First-principles data

When Np2Mo3Si4 (space group P21/c, monoclinic) is calculated with r²SCAN, the bandgap calculated with spin–orbit coupling (SOC) is 0.00 eV.

When WMoCr (space group Amm2, orthorhombic) is calculated with r²SCAN, the bandgap calculated with spin–orbit coupling (SOC) is 0.00 eV.

We ran r²SCAN on LaPtAg (space group Pmma, orthorhombic) and found that its bandgap calculated with spin–orbit coupling (SOC) is 0.00 eV.

When La3Sb2Se (space group Immm, orthorhombic) is calculated with r²SCAN+rVV10, the bandgap calculated with spin–orbit coupling (SOC) is 0.00 eV.

We ran r²SCAN on TiTa5Pt2 (space group P-4m2, tetragonal) and found that its bandgap calculated with spin–orbit coupling (SOC) is 0.00 eV.

When BaPd4SnAs2 (space group P4/mmm, tetragonal) is calculated with HSE06, the bandgap calculated with spin–orbit coupling (SOC) is 0.00 eV.

We ran r²SCAN on WMn2Pt9 (space group P4/mmm) and found that its bandgap calculated with spin–orbit coupling (SOC) is 0.00 eV.

We ran r²SCAN on PdInSn (space group F-43m) and found that its bandgap calculated with spin–orbit coupling (SOC) is 0.00 eV.

When AgMnTe2 (space group P21/m, monoclinic) is calculated with r²SCAN+rVV10, the bandgap calculated with spin–orbit coupling (SOC) is 0.00 eV.

We ran r²SCAN on Sr4TiOsO8 (space group Cmmm, orthorhombic) and found that its bandgap calculated with spin–orbit coupling (SOC) is 0.00 eV.

When Li4MgPt2In (space group P-4m2) is calculated with r²SCAN, the bandgap calculated with spin–orbit coupling (SOC) is 0.00 eV.

When La3Ir2Ga3 (space group Cmcm, orthorhombic) is calculated with r²SCAN, the bandgap calculated with spin–orbit coupling (SOC) is 0.00 eV.

We ran r²SCAN on TaIr2Zn (space group I4/mmm, tetragonal) and found that its bandgap calculated with spin–orbit coupling (SOC) is 0.00 eV.

When Y6Sn5 (space group Ibam) is calculated with r²SCAN, the bandgap calculated with spin–orbit coupling (SOC) is 0.00 eV.

When Ba3CaY3Te8 (space group R-3m) is calculated with r²SCAN+rVV10, the bandgap calculated with spin–orbit coupling (SOC) is 0.00 eV.

We ran r²SCAN on Hf4AlC2O (space group P-6m2, hexagonal) and found that its bandgap calculated with spin–orbit coupling (SOC) is 0.00 eV.